Calculated properties

Ag on the Sc site at the Σ5 (210)[001] symmetric tilt grain boundary of L1_2 Al3Sc, number of solute atoms per unit GB area = 0.89 nm⁻²; DFT-r2SCAN (remark: not checked against measurements); lowest segregation energy relative to the same kind of site in bulk Al3Sc (negative if bound) -1.06 eV